Crystal, Space group, System, Method, Remark, Result
(10-10) facet of LaCl₃, -, "reaction La* + 3 Cl* + HBr(g) → La vacancy + LaCl2Br(g) + HCl(g) at a top La atom (originally bonded to 8 Cl), surface unit cell of 1.96 nm²", r²SCAN+rVV10, this method missed its lab check on which materials etch, energy of the overall reaction per atom removed 4.87 eV
HfZrO4, Pc, "W on Hf's site next to interstitial O, polar orthorhombic phase, Hf and Zr in alternate (001) planes, charge -2, spin 1, about C1 symmetry, nucleus: W with 7 O at 1.98 to 2.28 Å, part of the defect and with the most spin", HSE06, "transition-metal guests' couplings missed their lab check; much of the isotropic part may be the PAW potential's error; the PAW potential made test molecules' isotropic parts too large; the orbital term is left out, and may be large; the isotropic part lacks core polarization; in a test radical the isotropic part was over 25% off the all-electron value", tungsten-183 principal hyperfine parameter of least magnitude -133 MHz; tungsten-183 principal hyperfine parameter (middle by magnitude) -158 MHz; ¹⁸³W hyperfine coupling A_zz (principal component with the largest absolute value) -164 MHz
GaN(10-10) with one NH₂ on each top Ga and one H on each top N, -, "recoil ejection of NH2 from the surface, NH₂ with 1 N-Ga bond to the surface given a translational kick straight out along the normal, its N starting 0.73 Å under the highest atom, in a 0.99 nm² cell at 0 K", r²SCAN molecular dynamics, not checked against measurements; the threshold for a recoil of one of its atoms alone could be quite different, min. recoil energy required for ejection 4.07 eV; ratio of threshold recoil energy to frozen-atom removal energy 1.05
"initially bare rutile SnO2(110), after replacing 7.0 O per nm² by S", -, surface unit cell of 1.29 nm², r²SCAN+rVV10, from a provisional projection; sensitive to the slab's thickness, mean S-Sn ICOHP for added S bonded to 3 Sn -3.91 eV; average covalent bond order ICOBI between S and Sn for newly added S bonded to 3 Sn 0.59
low quartz (SiO₂), -, "S-on-O substitution paired with a vacant Si site, ground-state structure at each charge state q", r2SCAN, depends on the cell's size; not checked against measurements, "defect relaxation volume for q = 0 -11.4 Å3; strain derivative of the formation energy in charge state 0 under tensile biaxial strain in the (001) plane -42 meV/%; dE_f/dε for uniaxial stress ∥ [100] (ε > 0 in tension, q = 0, min. over orientations) -74 meV/%; strain derivative of the defect formation energy for uniaxial stress along [100] (tensile strain positive), charge state 0, maximum over defect orientations 15 meV/%"
non-crystalline In-Ga oxide of metal composition In:Ga = 1:2, -, "O atom (bonded to 1 In and 2 Ga at 1.87 to 2.09 Å), melt-quench model no. 5, without defects", r²SCAN with semicore states, such values missed their lab check; a learned potential made the glass, ¹⁷O NMR quadrupolar coupling parameter C_Q 4.02 MHz
otherwise clean GaAs(111)A-2×2, -, "reaction C2H5* + H* → C2H6(g) (recombinative desorption) at two bonded surface atoms (Ga-C2H5 and As-H), 1.66 nm² cell", ωB97M-V//r²SCAN+rVV10, not checked against measurements, "energy change of reaction, final state = separated products -0.38 eV; surface reaction energy excluding product desorption -0.65 eV; energy cost of desorbing the gaseous product from the surface 0.28 eV"
monoclinic ZrO2, P21/c, "Ti on Zr's site, net spin 1 μB at charge -1 and 2 μB at charge -2", DD-r²SCAN, -, (-/2-) CTL above the VBM 5.45 eV; (-/2-) CTL below the CBM 0.56 eV
non-crystalline Ga-Zn oxide of metal composition Ga:Zn = 5:1, -, "Ga atom (bonded to 4 O; 3.59 Å from the defect) at interstitial H (charge -1; as H on metal; nearest metals Ga at 1.5 Å, Zn at 2.2 Å, Ga at 2.7 Å, Ga at 3.0 Å and Ga at 3.3 Å)", r2SCAN, such values missed their lab check; a learned potential made the glass; usually not the lowest form at this charge; includes a lasting rearrangement of the glass, nuclear quadrupole coupling constant C_Q of ⁷¹Ga -19.7 MHz; EFG tensor asymmetry 0.69
"P42/nmc-phase Hf₀.₅Zr₀.₅O₂ whose cation sites are 6.25% Lu and whose O sites are 1.56% vacant, the vacancies compensating the dopant", -, "coherent with the (001) plane of the polar phase at 0% biaxial strain, in its own most stable orientation, one SQS supercell (Hf₁₅Zr₁₅Lu₂O₆₃)", LDA, "the same calculation in r2SCAN+rVV10 missed its lab check; the tetragonal cell is distorted, and is tetragonal only on average", energy relative to the polar orthorhombic Pca2_1 film 23.5 meV per formula unit
Ti segregant at the N-terminated Ir(111)/WC-type TaN(0001) coincidence interface, -, "solute on the most open Ir site, one per 1.02 nm², 16:13 cell match, 13.9° rotation, TaN strain 2.7% and 2.7%", r2SCAN, "not checked against measurements; an idealized interface, with no sites tried inside the TaN", energy change on moving the solute from a substitutional site in bulk Ir to the segregation site -0.68 eV
AlN, -, "C-on-N substitution paired with a Ga-on-Al substitution, ground-state structure at each charge state q", DD-r²SCAN, not checked against measurements, "(+/0) CTL above the VBM 1.16 eV; d(E_T − E_V)/dp, +1/0 level -5 meV/GPa; shift per unit pressure of the (+1/0) trap depth measured from the conduction band edge, E_C − E_T 49 meV/GPa"
non-crystalline Ga-Zn oxide of metal composition Ga:Zn = 1:1, -, "O atom (bonded to 1 Ga and 3 Zn; 2.52 Å from the defect) at an O vacancy holding one H (charge -1; as H on metal; the missing O was bonded to 1 Ga and 3 Zn; nearest metals Zn at 1.7 Å, Ga at 1.7 Å, Zn at 1.8 Å, Zn at 2.1 Å and Zn at 3.7 Å)", r2SCAN, "not checked against measurements; a learned potential made the glass; it may ionize in a larger cell; metals trap two of the electrons; without the cell's charged background, about 0.2 eV higher per unit of positive charge; with the core hole its sign may differ", "initial-state ΔBE(O 1s) vs. the O mean in the defect-free film 0.09 eV; O 1s binding energy shift in the initial-state approximation, relative to the same atom without the defect 0.00 eV"
Al₃Sc, "Pm-3m, no. 221", "L1₂, equal biaxial tensile strain within (111), zero stress normal to the plane", r2SCAN, past the first instability in r2SCAN, dilatation (V − V_0)/V_0 at ε_biaxial = 12% 19.4 %; dilatation (V − V_0)/V_0 at ε_biaxial = 14% 22.6 %; dilatation (V − V_0)/V_0 at ε_biaxial = 16% 25.7 %; dilatation (V − V_0)/V_0 at ε_biaxial = 18% 29.0 %; dilatation (V − V_0)/V_0 at ε_biaxial = 20% 32.3 %; dilatation (V − V_0)/V_0 at ε_biaxial = 22% 35.6 %
clean rhodium (111) surface, -, "ordered monolayer of the alkyne C8H6 (R-C≡CH → RCC* + ½ H2, R = phenyl), grafting density 3.22 molecules/nm², 1 per simulation cell", rev-vdW-DF2, this kind of calculation missed its lab check; such changes were mostly too negative, change in work function after coating (Δφ) -1.38 eV
4H-SiC, "P6₃mc, no. 186", "N-on-C substitution paired with Si on the C site, 4H polytype, charge 0, spin 1/2, on the hexagonal site of C and the quasi-cubic site of C, about Cs symmetry, nucleus: Si with 2 C at 1.87 Å, 1 N at 1.91 Å and 1 Si at 2.17 Å, with the most spin", PBEsol on HSE06 geometries, this charge is never the stable one; the isotropic part lacks core polarization, ²⁹Si isotropic hyperfine coupling constant -81.5 MHz; silicon-29 dipolar hyperfine coupling constant (A∥ − A_iso)/2 -12.1 MHz
"Pca2₁ Hf₀.₅Zr₀.₅O₂ with 6.25% Ca on cation sites, compensated by vacancies on 3.12% of O sites", -, "coherent with the (111) plane of the polar phase at +2% biaxial strain, in its own most stable orientation, one SQS supercell (Hf₁₅Zr₁₅Ca₂O₆₂)", r²SCAN+rVV10, not checked against measurements, energy relative to the polar orthorhombic Pca2_1 film 0.0 meV per formula unit
hydrogen loss from adsorbed SiH₂Cl₂ (SiH₂Cl₂* → SiHCl₂* + H*) on the Si-terminated C54-TiSi₂(111) slab carrying 10.3 preadsorbed CH₃/nm², -, 1.36 nm² surface supercell, harmonic transition-state theory on optB88-vdW//rev-vdW-DF2, "the same calculation in rev-vdW-DF2 missed its lab check on clean surfaces' barriers; the surface itself rearranges; the layer rearranges into a lower form than its reference; an adsorbed state may be short-lived; the layer has a lower arrangement that the search missed; counts from the reactant's rearranged layer; may include a further rebuilding of the surface; the barrier may be too low, as DFT didn't follow the whole path", log10 of the forward rate coefficient in s⁻¹ at 200 °C -5.8; log10 of the forward rate coefficient in s⁻¹ at 300 °C -2.6; log10 of the forward rate coefficient in s⁻¹ at 400 °C -0.4
gaseous GeCl2(OMe), -, name: dichloro(methoxo)germanium, G0W0@ωB97X-D3(BJ)//ωB97X-D3(BJ), not checked against measurements, "ionization energy of occupied level 19, counted from the highest, degenerate levels grouped 22.9 eV; ionization energy of occupied level 20, counted from the highest, degenerate levels grouped 25.0 eV; ionization energy of occupied level 21, counted from the highest, degenerate levels grouped 25.6 eV; ionization energy of occupied level 22, counted from the highest, degenerate levels grouped 31.3 eV"
bare Ta(110), -, "band of the bend of CH bonded to two C and two Ta (mixed with the C-C stretch of CH bonded to two C and two Ta; the 6th highest in wavenumber of 9 such; 3 modes per cell) at the reacting site after the step RuCp2 → Ru(C5H5)* + C5H5*, 1.2 nm² cell", PBEsol, such values missed their lab check in r2SCAN+rVV10; the product may have lower forms, intensity-weighted harmonic frequency ΣI_iω_i/ΣI_i 860 cm-1
Si, -, "substitutional Au atom paired with a substitutional Sb atom, charge 0, spin 1, about C3v symmetry, nucleus: Si with 4 Si at 2.34 to 2.36 Å, 5.85 Å from the atom with the most spin, mean of 3 alike", DD-PBE0 on HSE06 geometries, the ground state is unsure, spin density integrated over the atom's Voronoi cell 0.020 electrons
water-induced splitting of the Si–N linkage of SiF₃-NHSi(NH₂)₃ (a molecular model of silicon nitride) in aqueous media, -, "associative mechanism, in pure water, 3 extra water molecules treated explicitly", ωB97M-V/SMD//B3LYP-D4, this method missed its lab check, "product-complex free energy at 25 °C, referenced to the free reactants -49.8 kJ/mol"
interstitial hydrogen near the interface between amorphous Al₂O₃ and bixbyite In₂O₃(001), -, "2.6 Å inside c-In₂O₃ (bixbyite) from interface #2, 1 O neighbours at charge +1, 1 In neighbours at charge -1", HSE06, one site in one model; one charge is only metastable; this method missed its lab check, ε(+1/0) above E_V of bixbyite In₂O₃ 5.43 eV; transition level below conduction band of bixbyite In2O3 (+1/0) -2.83 eV; +1/0 CTL referenced to the VBM of amorphous Al₂O₃ 4.99 eV; (+1/0) charge transition level below the CBM of amorphous Al₂O₃ 0.45 eV; ε(+1/-1) above E_V of bixbyite In₂O₃ 3.80 eV; transition level below conduction band of bixbyite In2O3 (+1/-1) -1.20 eV
vacant oxygen site near the boundary between amorphous SiO₂ and the (-201) face of β-phase Ga₂O₃, -, "a-SiO₂ side, 5.7 Å from interface 1, site with 2 Si nearest neighbors", TASK, one site in one model; not converged with the cell's size; the same calculation in HSE06 missed its lab check, (+2/0) charge transition level above the VBM of β-Ga₂O₃ 1.21 eV